c-boron nitride, O incorporated on the N sublattice next to a vacant N site, charge +1, spin 1/2, about Cs symmetry, nucleus: B with 3 N at 1.54 to 1.61 Å and 1 B at 1.93 Å, 1.93 Å from the atom with the most spin by HSE06 hybrid DFT (remark: this charge is never the stable one; in a test radical the isotropic part was over 25% off the all-electron value) => isotropic ¹¹B hyperfine coupling constant 91.4 MHz, ¹¹B anisotropic hyperfine constant b (A∥ = a + 2b) 15.0 MHz